Q: What does PBEsol0 give for ordered Ba$_{0.25}$Sr$_{0.75}$S (Cmmm, #65)?
A: The calculated widest gap near the Fermi level is 3.910 eV and the calculated gap between filled and empty levels is 3.910 eV.

Q: What does r2SCAN+D3(BJ)-ATM give for a (101)-oriented surface of MoIr (P4/mmm, #123) (8.9 Å slab)?
A: The surface energy is 2.95 J/m².

Task: estimate the hybrid DFT (HSE06) result for a neutral Ga interstitial in Ga2AlPAs2 (C2) (48-atom cell).
Answer: calculated widest gap near the Fermi level 1.526 eV and calculated gap between filled and empty levels 0.000 eV

Task: estimate the DFT (r2SCAN) result for Y$_{2}$ZrInC (P4/mmm, #123).
Answer: lattice constant a 4.879 Å and lattice constant c 4.626 Å